Simulation summary

When an H atom (of a hydroxyl; nearest O at 0.968 and 2.71 Å; its O has Zn at 2.06 Å (which has 4 O), Zn at 2.08 Å (4 O), Zn at 2.08 Å (4 O)) at interstitial H (charge -1; as a hydroxyl; nearest metals Zn at 2.4 Å, Zn at 2.6 Å, Zn at 2.6 Å, Zn at 2.6 Å and Zn at 2.7 Å) in amorphous Ga-Zn-O with Ga:Zn = 1:2 is calculated with r2SCAN meta-GGA (remark: such values missed their lab check, which had only other elements; a learned potential made the glass; metals trap two of the electrons, and in HSE06 such forms are almost never as stable as charge +1; includes a lasting rearrangement of the glass), the C_Q(²H) is 0.294 MHz and the asymmetry parameter of the nuclear quadrupole interaction is 0.04.